Calculated properties

Q: What does binary-encounter-Bethe (BEB) theory on Hartree-Fock orbitals with an ωB97M-V threshold give for gaseous TaCl2 (name: tantalum dichloride) (remark: not checked against measurements; a ground state's spin is unsure)?
A: The electron-impact ionization rate coefficient (Maxwellian electrons, kT = 2 eV) is 5.6e-16 m³/s, the electron-impact ionization rate coefficient (Maxwellian electrons, kT = 3 eV) is 3.7e-15 m³/s and the electron-impact ionization rate coefficient (Maxwellian electrons, kT = 5 eV) is 2e-14 m³/s.

Q: What does r²SCAN molecular dynamics give for the recoil ejection of HfCl from the surface of amorphous HfO<sub>2</sub> (6.7 OH per nm²) after substitution of Cl for OH at 3.3 per nm² (kick along the outward normal to the group HfCl as a whole with ligands that it shared with its neighbours, which has 5 Hf-O, 1 Hf-Cl and 1 Cl-Hf bonds to the surface and whose Hf lies 3.39 Å below the highest atom, 1.19 nm² cell at 0 K, one trajectory after a recoil of 14.33 eV, the departing fragment being the kicked atoms with any ligands that hung on them, less any that have broken away) (remark: may be off, as the trajectory didn't conserve energy well; a learned potential made the glass)?
A: The force pulling the departing fragment back (at 178.3 fs) is 1.78 eV/Å, the force pulling the departing fragment back (at 232.09 fs) is 2.21 eV/Å, the force pulling the departing fragment back (at 352.27 fs) is -2.03 eV/Å, the force pulling the departing fragment back (at 460.23 fs) is -0.78 eV/Å and the force pulling the departing fragment back (at 549.28 fs) is -1.01 eV/Å.

Q: What does PBEsol on HSE06 geometries give for an O vacancy (charge +2; 6.6 Å into the amorphous HfO2 from the interface; nearest its centre are O at 1.9 Å, Hf at 2.1 Å and Hf at 2.4 Å) in a stack of HfO<sub>2</sub> on (001) silicon (remark: atoms' shifts narrowly missed their lab check; one small model of the interface)?
A: The initial-state O 1s binding-energy shift caused by the defect (one atom 2.9 Å from the defect's centre, the lower in value of 2 sorts there) is 0.28 eV, the initial-state O 1s binding-energy shift caused by the defect (one atom 2.9 Å from the defect's centre, the higher in value of 2 sorts there) is 0.37 eV, the initial-state Hf 4f binding-energy shift caused by the defect (one atom 2.9 Å from the defect's centre) is 0.40 eV, the initial-state O 1s binding-energy shift caused by the defect (one atom 3.1 Å from the defect's centre, the lower in value of 2 sorts there) is 0.20 eV, the initial-state O 1s binding-energy shift caused by the defect (one atom 3.1 Å from the defect's centre, the higher in value of 2 sorts there) is 0.63 eV and the initial-state O 1s binding-energy shift caused by the defect (one atom 3.2 Å from the defect's centre, the lower in value of 2 sorts there) is 0.20 eV.

Task: estimate the r²SCAN+rVV10//rev-vdW-DF2 result for SiIOCH(CH<sub>2</sub>N(CH<sub>3</sub>)<sub>2</sub>)(CH<sub>3</sub>) on NiSi(010) with an Ni/Si-terminated surface, indexed with b < a < c (remark: the same calculation in rev-vdW-DF2 missed its lab check; some starts fell apart, so it may be short-lived).
Answer: formation energy (against CH4(g), NH3(g), H2O(g), SiH4(g), HI(g) and H2(g)) 0.87 eV

Task: estimate the HSE06 result for vanadium (V, which isn't a vacancy) on C's site in C (Fd-3m) (charge 0, spin 1/2, about D2d symmetry, nucleus: V with 12 C at 1.81 to 2.58 Å, part of the defect and with the most spin) (remark: transition-metal guests' couplings missed their lab check; the orbital term is left out, and may be large).
Answer: axial ⁵¹V hyperfine coupling b (A∥ = a + 2b) -88.2 MHz

Task: estimate the rev-vdW-DF2 result for an ordered monolayer of the thiol C8H18S (R-SH → RS* + ½ H2, R = octyl) on bare Cu(110) (5.58 molecules per nm², 1 per cell) (remark: not checked against measurements).
Answer: work function of the uncoated surface 4.74 eV

Task: estimate the ωB97M-V//ωB97X-D3(BJ) result for the product complex of the gas-phase protolysis RhClI2 + HI → RhI3 + HCl (singlet) (remark: not checked against measurements; a ground state's spin is unsure).
Answer: enthalpy at 298 K relative to the separated reactants -90.9 kJ/mol

Task: estimate the HSE06 on r²SCAN geometries result for Re-doped β-Ga<sub>2</sub>O<sub>3</sub> (C2/m, 8.33% of Ga sites substituted, 3.2×10²¹ cm⁻³) (periodic array of neutral dopants, site beside 6 O, at the undoped r2SCAN lattice, no spin-orbit coupling) (remark: not checked against measurements).
Answer: magnetic moment per dopant 2 μB, magnetic moment on Re 1.65 μB and magnetic moment on Re's neighbors 0.11 μB

Q: What does RPBE//rev-vdW-DF2 give for the reaction CH3CH(CH3)OH* → CH3CH(CH2)OH* + H* on Ir(111) precovered with 1.9 (Cp) per nm² (1.61 nm² cell) (remark: the layer has a lower arrangement that the search missed; the reactant is unbound in this method, so this means little)?
A: The activation barrier from the adsorbed reactant is 1.15 eV.

Task: estimate the HSE06 result for N-site As neighboring Ga-site Ca in wurtzite gallium(III) nitride (charge 0, spin 1/2, about C3v symmetry, nucleus: Ca with 4 N at 2.19 to 2.50 Å and 1 As at 2.63 Å, part of the defect, 2.63 Å from the atom with the most spin) (remark: the isotropic part lacks core polarization).
Answer: principal ⁴³Ca hyperfine value (smallest in size) -16.4 MHz, principal ⁴³Ca hyperfine value (middle in size) -16.4 MHz and principal ⁴³Ca hyperfine value (largest in size) -33.8 MHz

Task: estimate the HSE06+rVV10 on r²SCAN+rVV10 geometries result for one Pb atom on a free-standing 1H-MoSe<sub>2</sub> sheet with an O impurity on one Se site of the upper surface (remark: the same calculation in r2SCAN+rVV10 missed its lab check).
Answer: binding energy (at its deepest site, against the free atom, positive if bound) 1.37 eV, energy relative to the free atom (at the transition state for passing through) 3.30 eV, energy relative to an adatom on the pristine sheet (at its deepest site) -0.30 eV and energy relative to an adatom on the pristine sheet (at the transition state for passing through) 4.37 eV

Task: estimate the HSE06 ΔSCF result for a Si atom (bonded to 4 N at 1.72 to 1.78 Å; 2.7 Å from the defect's centre; 3.8 Å into the amorphous Si3N4 from the interface) at an N vacancy (charge +1; 1.6 Å into the amorphous Si3N4 from the interface) in a stack of Si<sub>3</sub>N<sub>4</sub> on (001) silicon (remark: atoms' shifts narrowly missed their lab check; one small model of the interface; the frozen core made Si's shifts 12% too large in test molecules; includes this model's interface dipole).
Answer: core-level Si 2p binding-energy shift (relative to the mean line inside the Si without the defect) 2.99 eV